First-principles data

Calculations on n-type conduction in GaAl$_{3}$O$_{6}$ [P-1] with r²SCAN + SOC yield a peak τ-scaled power factor σS²/τ at 300 K of 2.5 ×10¹⁰ W/(m K² s), a peak τ-scaled power factor σS²/τ at 600 K of 7.0 ×10¹⁰ W/(m K² s) and a peak τ-scaled power factor σS²/τ at 900 K of 13 ×10¹⁰ W/(m K² s).